Calculated properties

DFT-PBE gives Zn substituting for In in InAlAs2 in R3m (under -1.2% of biaxial strain in the (0001) plane ({111} on the underlying cubic axes), 1 in 7) an a-axis length of 4.156 Å, a unit cell dimension c of 20.68 Å, an average of the 4 shortest interatomic distances from the doping site of 2.469 Å and a relative change in mean atomic volume of -0.407 %.